## Mg₂Rh₂Al (space group #127), (100) surface plane, 12.6 Å slab
DFT-HSE06 results
computed band gap: 0.0 eV

## KInAu2I4 (space group I222)
DFT-PBEsol results
computed band gap: 1.8 eV

## Y₃Sb₂S (space group #164), (101̄0) surface plane, 14.4 Å slab
HSE12s results
computed band gap: 0.0 eV

## WRu₅Al₄ (space group #123), (110) surface plane, 8.4 Å slab
DFT-HSE06 results
computed band gap: 0.0 eV

## ScTi4Rh5 (space group P4/mmm)
HSE12s results
computed band gap: 0.0 eV

## BaPt₂AsSb (space group #11), (010) surface plane, 9.3 Å slab
MVS results
computed band gap: 0.0 eV

## NbPt₃ (space group #59)
BEEF-vdW results
computed band gap: 0.0 eV

## SrZn₂AlSi (space group #107), (100) surface plane, 4.2 Å slab
DFT-r2SCAN results
computed band gap: 0.0 eV

## MnAu4Ag (space group P4/mmm), (101) surface, 12.5 Å film
DFT-HSE06 results
remark: not the ground state
computed band gap: 0.0 eV

## LaPdZnGa₂ (space group #119), (100) surface plane, 8.7 Å slab
DFT-HSE06 results
computed band gap: 0.0 eV

## Mg₄Ag₃Ga (space group #123)
DFT-HSE06 results
computed band gap: 0.0 eV

## Mo₂VSe₆ (space group #8)
vdW-DF-C09 results
computed band gap: 0.0 eV

## MoRh₄Pt₄ (space group #139), (100) surface plane, 4.1 Å slab
DFT-PBEsol results
computed band gap: 0.0 eV

## YScAu₂Ge₂ (space group #156)
rev-vdW-DF2 results
computed band gap: 0.0 eV

## Sc₂In₃ (space group #83)
HISS results
computed band gap: 0.0 eV

## Zr₃CoBi (space group #11), (100) surface plane, 13.5 Å slab
DFT-HSE06 results
computed band gap: 0.0 eV

## Mn₂Co₄Au₂N (space group #139)
OFR2 results
computed band gap: 0.0 eV

## Sb₄S₂SeTe₃ (space group #8)
HISS+SOC results
computed band gap: 0.7 eV

## YRhPdZn (space group #216), (110) surface plane, 9.1 Å slab
r2SCAN+D3(BJ)-ATM results
computed band gap: 0.0 eV

## TiSiC₂ (space group #115), (100) surface plane, 11.1 Å slab
DFT-HSE06 results
computed band gap: 1.1 eV

## WFe5Al4 (space group P4/mmm), (101) surface, 5.6 Å film
DFT-PBEsol results
computed band gap: 0.0 eV

## Pd₄Ni₂Ge₂Si (space group #38), (010) surface plane, 10.9 Å slab
DFT-HSE06 results
computed band gap: 0.0 eV

## MgRuIn₂ (space group #63)
rev-vdW-DF2 results
computed band gap: 0.0 eV

## Hf₁₀ZrTiSn₄Ge₂ (space group #44)
vdW-DF2 results
computed band gap: 0.0 eV